First-principles data

Formula & Symmetry & Case & Functional & Result \\
\hline
mercury tin selenide HgSn$_{4}$Se$_{8}$ & R$\bar{3}$m, #166 & - & r2SCAN+rVV10 & E$_{f}$ -0.4 eV atom⁻¹ \\
Ni-Cu-Sn compound Ni$_{2}$CuSn & Fm$\bar{3}$m, #225 & - & DFT-r2SCAN & average Ni Bader charge -0.23 e; average Cu Bader charge 0.03 e; average Sn Bader charge 0.43 e \\
RbPSeS$_{2}$ & Immm, #71 & - & DFT-HSE06 & calculated E$_{gap}$ 2.3 eV \\
ScNbC2 & R-3m & - & DFT-r2SCAN & single-crystal elastic constant C11 476 GPa; single-crystal elastic constant C12 115 GPa; single-crystal elastic constant C13 120 GPa; single-crystal elastic constant C33 447 GPa; single-crystal elastic constant C44 176 GPa; single-crystal elastic constant C14 14.4 GPa \\
C$_{6}$H$_{12}$O$_{4}$ & P2/c, #13 & - & r2SCAN+rVV10 & m$_{h}$* (12° from c*) 7.8 m0; hole mass 12° off the a-axis 29 m0 \\
cesium gallium sulfide Cs$_{3}$GaS$_{3}$ & C2/m, #12 & - & r2SCAN+rVV10 & E$_{f}$ -1.4 eV atom⁻¹ \\
Y5Co2Ga & I4/mcm & - & DFT-r2SCAN & total magnetic moment per atom 0.0 Bohr magnetons per atom \\
C$_{5}$H$_{6}$CoO$_{4}$ & P2/c, #13 & - & r2SCAN+rVV10 & V$_{zz}$(Co) 4.66 ×10²¹ V/m²; asymmetry parameter of the electric field gradient at Co 0.42; unsigned quadrupole coupling constant (QCC) of Co 47.3 MHz; frequency of the uppermost Co NQR line 9.95 MHz \\
CaSiO3 & C2/m & - & DFT-r2SCAN & hole mass 2° off the a-axis 1.9 m0; m$_{h}$* along b 6.1 m0; m$_{h}$* (2° from c*) 14 m0 \\
I-Cu$_{2}$MoS$_{4}$ & - & - & DFT-HSE06 & calculated minimum direct energy gap 2.26 eV; calculated E$_{g}$ (with SOC) 1.88 eV \\
barium gallium aluminum silicide Ba$_{2}$GaAl$_{4}$Si$_{3}$ & P$\bar{4}$m2, #115 & - & DFT-r2SCAN & E$_{f}$ -0.3 eV atom⁻¹ \\
SbCl$_{3}$F$_{2}$ & I$\bar{4}$, #82 & Sb-121 Moessbauer spectrometry & r2SCAN+rVV10 & δ$_{IS}$ (Sb, rel. to InSb) 6.02 mm/s; Mössbauer quadrupole coupling of antimony 5.82 mm/s; V$_{zz}$(Sb) -13.3 ×10²¹ V/m²; asymmetry parameter of the electric field gradient at Sb 0.89 \\